Calculated properties

r²SCAN + SOC gives tetragonal LiIO3 a valence-band spin splitting of 0.00 meV, a linear spin-splitting coefficient for holes of 0.00 eV Å, a conduction-electron spin splitting of 0.00 meV and a conduction band spin splitting parameter α_c of 0.00 eV Å.
r²SCAN shifted to the HSE06 gap gives K4Ti3S14 (#15) a refractive index n (λ → ∞) of 2.37, an ε_inf of 5.63, a 589 nm refractive index of 2.67, an optical birefringence (λ → ∞) of 0.214, a double refraction for 589 nm light of 0.516 and a direct absorption edge (α = 1 μm⁻¹) of 2.24 eV.
r2SCAN predicts that ScCuAu4Al2 (R-3m) has an elastic constant C11 of 210 GPa, an elastic constant C12 of 108 GPa, an elastic constant C13 of 104 GPa, an elastic constant C33 of 101 GPa, an elastic constant C44 of 34.4 GPa and an elastic constant C14 of -22.1 GPa.
r2SCAN predicts that V4Ir2CN (#164) has an ε_1 at 633 nm of -3.6 and an imaginary part of the dielectric constant at a wavelength of 633 nm of 43.
r2SCAN predicts that Pt3Cu2Ag (#164) has a formation enthalpy of -0.15 eV per atom.
r²SCAN+U gives NaFeP2O6F2 (#14) a formation enthalpy of -2.49 eV per atom.
r2SCAN predicts that Sc5Mg2Ag2Zn (#127) has a reflectance at 450 nm of 52 %, a reflectance at 550 nm of 56 %, a reflectance at 633 nm of 57 % and a reflectance at 650 nm of 57 %.
r²SCAN+rVV10 predicts that CsRbInBr3 (#65) has a Bader partial charge averaged over Cs sites of 0.84 e, a Bader partial charge averaged over Rb sites of 0.85 e, a Bader partial charge averaged over In sites of 0.65 e and a Bader partial charge averaged over Br sites of -0.78 e.